Simulation summary

Q: What does r2SCAN give for interstitial boron (B(i)) in Pt5 Rh1 Y2 (P-3m1)?
A: The interstitial boron binding energy is 3.13 eV, the relaxation volume Ω_rel of an interstitial boron atom is 5.6 Å³ and the change in total magnetic moment of the cell on adding one B atom is -1.75 μ_B.

Q: What does r2SCAN give for interstitial boron (B(i)) in Cd3 Pt5 (I4/mmm)?
A: The interstitial boron binding energy is 1.70 eV, the relaxation volume Ω_rel of an interstitial boron atom is 8.8 Å³ and the change in total magnetic moment of the cell on adding one B atom is 0.00 μ_B.

Q: What does r2SCAN give for interstitial boron (B(i)) in Pt9 Rh3 Y4 (R-3)?
A: The interstitial boron binding energy is -0.41 eV, the relaxation volume Ω_rel of an interstitial boron atom is 13.6 Å³ and the change in total magnetic moment of the cell on adding one B atom is 0.00 μ_B.

Task: estimate the r2SCAN result for interstitial boron (B(i)) in Pt21 Rh3 Y8 (Fm-3m).
Answer: interstitial boron binding energy 3.11 eV, relaxation volume Ω_rel of an interstitial boron atom 4.4 Å³ and change in total magnetic moment of the cell on adding one B atom 2.14 μ_B

Q: What does r2SCAN give for interstitial boron (B(i)) in Pt5 Th3 (P-62m)?
A: The interstitial boron binding energy is -0.13 eV, the relaxation volume Ω_rel of an interstitial boron atom is 3.8 Å³ and the change in total magnetic moment of the cell on adding one B atom is 0.00 μ_B.

Q: What does r2SCAN give for interstitial B in Li2Pt3 (P4332)?
A: The interstitial boron binding energy is 0.87 eV, the relaxation volume Ω_rel of an interstitial boron atom is 10.1 Å³ and the change in total magnetic moment of the cell on adding one B atom is 0.00 μ_B.

Task: estimate the r2SCAN result for interstitial boron (B(i)) in Pt9 Ru3 Y4 (Pm-3m).
Answer: interstitial boron binding energy 3.09 eV, relaxation volume Ω_rel of an interstitial boron atom 3.2 Å³ and change in total magnetic moment of the cell on adding one B atom 3.12 μ_B